Simulation summary

[PBEsol ΔSCF on r2SCAN+rVV10 geometries] pristine (-111) facet of m-ZrO2, surface Zr atom (bonded to 5 O, and to O of the adsorbate; 1.1 Å below the adsorbate-free surface's top heavy atom) beside intact adsorbed CF3COOH, areal coverage of 0.75 per square nanometer (remark: its lab check passed, but had no case like this; its calibration, in a metal, may not carry over; at best metastable, as a reacted form is lower; a bond of the surface opens; less sure for a transition metal in a compound): Zr 3d5/2 BE (vs. E_vac of the adsorbate-free surface, one-point calibration to experiment) = 186.36 eV
[transition-state theory on r2SCAN+rVV10 with RPBE's prefactor] single Nb adatom at an A step (with a square microfacet) of Co(0001) (remark: this method missed its lab check on barriers): rate constant k(25 °C) per path for terrace hops = 6.8e+08 s⁻¹, rate constant k(100 °C) per path for terrace hops = 3.6e+09 s⁻¹, rate constant k(250 °C) per path for terrace hops = 2.4e+10 s⁻¹, rate constant k(400 °C) per path for terrace hops = 6.7e+10 s⁻¹
[LAK on r2SCAN geometries] amorphous InZnO_x (In/Zn = 2/1), O atom (bonded to 2 In and 2 Zn; 3.45 Å from the defect) at interstitial H (charge +1; as a hydroxyl; nearest metals In at 2.7 Å, In at 2.8 Å, Zn at 2.8 Å, In at 2.9 Å and In at 3.1 Å) (remark: such values missed their lab check; a learned potential made the glass): nuclear quadrupole coupling constant C_Q of ¹⁷O = -1.06 MHz
[r2SCAN] hexagonal TiSi2 [P6222], (01-12) surface plane, C40 structure, 15.3 Å slab, relaxed in the 1×1 cell, cut between atomic planes 0.44 Å apart, with 1 Si per cell outermost on one side and 2 Si per cell on the other (remark: r2SCAN probably overstates the clean faces' magnetism): workfunction (on the side cut with 1 Si per cell outermost) = 4.28 eV, workfunction (on the side cut with 2 Si per cell outermost) = 4.58 eV
[optB88-vdW on rev-vdW-DF2 geometries] adsorbate-free Al(111) surface, ordered monolayer of the sulfonic acid C6H6O3S (R-SO3H → RSO3* + ½ H2, R = phenyl) (remark: not checked against measurements; a thicker slab binds a little more weakly; a small difference, which magnifies errors): reaction energy ΔEr per molecule inserted into the monolayer (from 3.63 to 4.15 molecules/nm², negative if downhill) = -2.7 eV, reaction energy ΔEr per molecule inserted into the monolayer (from 4.15 to 4.84 molecules/nm², negative if downhill) = -2.5 eV
[r2SCAN molecular dynamics] I-substituted H:Si(100)-(2×1) (3.4 I/nm² replacing H, originally one H per dimer atom), recoil ejection of I from the surface, 4.355 eV primary knock-on atom I in the topmost position, 1 I–Si bond to the slab, directed along the normal toward vacuum, 1.18 nm² cell, 0 K, one simulation: local magnetic moment in the atomic spheres of the I at 20.59 fs = 0.00 μB, local magnetic moment in the atomic spheres of the I at 42.59 fs = 0.00 μB, local magnetic moment in the atomic spheres of the I at 71.19 fs = 0.00 μB, local magnetic moment in the atomic spheres of the I at 106.39 fs = 0.00 μB, local magnetic moment in the atomic spheres of the I at 152.59 fs = 0.40 μB
[HSE06 on r2SCAN geometries] amorphous GaZnO_x (Ga/Zn = 1/2), Ga atom (bonded to 4 O; 3.53 Å from the defect) at interstitial H (charge -1; as H on metal; nearest metals Zn at 1.6 Å, Zn at 1.7 Å, Ga at 2.7 Å, Zn at 3.0 Å and Ga at 3.5 Å) (remark: such values missed their lab check; a learned potential made the glass; usually not the lowest form at this charge; includes a lasting rearrangement of the glass): C_Q (e²qQ/h) of ⁷¹Ga = -11.8 MHz
[r2SCAN] amorphous InGaO_x (In/Ga = 1/5), O atom (bonded to 1 In and 3 Ga at 1.87 to 2.28 Å), melt-quench model no. 7, without defects (remark: such values missed their lab check; a learned potential made the glass): nuclear quadrupole coupling constant C_Q of ¹⁷O = -3.99 MHz, asymmetry parameter η of the electric field gradient tensor = 0.20